First-principles data

bare Ta(110) surface, surface Ta atom (bonded to 10 Ta, and to W and 2 Cl of the adsorbate; level with the adsorbate-free surface's top heavy atom) beside the adsorbed product of the step WCl4* → WCl3* + Cl* (earlier: WCl5 dissociates at its bond to Cl), adsorbate coverage of 0.81 per nm² by RPBE ΔSCF on r²SCAN+rVV10 geometries (remark: its lab check passed, but had no case like this; the product may have lower forms) → Ta 4f7/2 binding energy (referenced to the Fermi level, calibrated to one measured line) 22.08 eV, tantalum 4f7/2 core-electron binding energy shift (ΔCEBE) from the same level in the substrate 0.52 eV
bare cubic TaN(100), distorted, surface Ta atom (bonded to 5 N, and to I of the adsorbate; 0.6 Å below the adsorbate-free surface's top heavy atom; one of 2 alike) beside reacted HI (split into I (on Ta) and H (on Ta)), coverage 0.65 per nm² by r²SCAN ΔSCF on r²SCAN+rVV10 geometries (remark: its lab check passed, but had no case like this; the thin slab distorts; the surface is metastable, as it has a lower form; the slab is probably too thin, so it may be 0.4 eV off; its calibration, in a metal, may not carry over; other products may be lower) → Ta 4f7/2 binding energy (referenced to the Fermi level, calibrated to one measured line) 23.81 eV